Within r²SCAN, Ga4AuRh (Imma) is found to have a principal component of the electric field gradient at the rhodium site of 0.68 ×10²¹ V/m² and a η of the EFG at Rh of 0.39.
Au3LaGe (Cm) was studied in r²SCAN, where its partial DOS of La 5d states at EF per eV and La atom equals 0.83, its partial DOS of La 4f states at EF per eV and La atom equals 0.096, its partial DOS of Au 5d states at EF per eV and Au atom equals 0.077, its partial DOS of Ge 4s states at EF per eV and Ge atom equals 0.050 and its partial DOS of Ge 4p states at EF per eV and Ge atom equals 0.35.
Within r2SCAN+U, CsTi3Si2O25P6 (C2/c) is found to have a B/G of 1.54, a longitudinal elastic wave velocity (vl) of 5.81 km/s, a shear wave velocity of 3.42 km/s, an average sound velocity of 3.79 km/s, a θD of 469 K and a minimum lattice thermal conductivity κ_min of 1.2 W/(m K).
AlSrBa2O (P4/mmm) was studied in r2SCAN+rVV10, where its partial DOS of Ba 5d states at EF per eV and Ba atom equals 0.33, its partial DOS of Sr 4d states at EF per eV and Sr atom equals 0.25, its partial DOS of Al 3p states at EF per eV and Al atom equals 0.72 and its partial DOS of O 2p states at EF per eV and O atom equals 0.003.
Within r²SCAN, Sc3Si5 (Fdd2) is found to have an absorption cross section per particle volume (C_abs/V) for a small sphere immersed in water, 400 to 700 nm of 12 μm²/μm³ and an absorption cross section per particle volume (C_abs/V) for a small sphere immersed in water, 700 to 1350 nm of 4.4 μm²/μm³.
Pd2SrSbAs (P4/nmm) was studied in r²SCAN, where its principal component of the electric field gradient at the strontium site equals -0.33 ×10²¹ V/m², its η of the EFG at Sr equals 0.00, its abs(CQ) for Sr equals 2.45 MHz, its highest nuclear quadrupole resonance frequency of strontium equals 0.409 MHz, its principal component of the electric field gradient at the antimony site equals 5.19 ×10²¹ V/m² and its η of the EFG at Sb equals 0.00.
Within r2SCAN + SOC, GaZnAgS3 (Cm) is found to have an energy separation of the spin-split valence bands of 0.00 meV, an α (VB spin splitting) of 0.14 eV Å and a spin-splitting energy ΔE (CB) of 0.00 meV.
Li2Fe3P4O14 (P21/c) was studied in r2SCAN+U, where its m*_DOS (electrons) equals 18 m₀, its effective conduction band density of states (300 K) equals 1.9e+21 cm⁻³, its splitting between the lowest CB and the next like-spin CB equals 0.21 eV, its mh* equals 41 m₀, its m*_DOS,h equals 19 m₀ and its effective valence band density of states (300 K) equals 2.1e+21 cm⁻³.
Within r²SCAN, Pt6Pd2Ir (C2/m) is found to have an average atomic basin volume of iridium from Bader analysis of 15.2 Å^3, an average atomic basin volume of palladium from Bader analysis of 13.8 Å^3 and an average atomic basin volume of platinum from Bader analysis of 15.5 Å^3.
CaRh2Al3 (Cmcm) was studied in r²SCAN, where its interband part of Im ε(ω) at a photon energy of 0.5 eV equals 80, its interband part of Im ε(ω) at a photon energy of 0.75 eV equals 64, its interband part of Im ε(ω) at a photon energy of 1 eV equals 36, its interband part of Im ε(ω) at a photon energy of 1.25 eV equals 19, its interband part of Im ε(ω) at a photon energy of 1.5 eV equals 13 and its interband part of Im ε(ω) at a photon energy of 2 eV equals 12.
PtSc2P (Amm2) was studied in r²SCAN, where its real dielectric function ε1(633 nm) equals 13 and its absorptive part ε2 of the complex permittivity for 633 nm light equals 14.
Within r²SCAN, In3Pd2Rh (P4/mmm) is found to have a hyperbolic spectral bandwidth Δ(ħω) of 0.00 eV and a ⟨ε2^inter⟩ (800–2500 nm) of 24.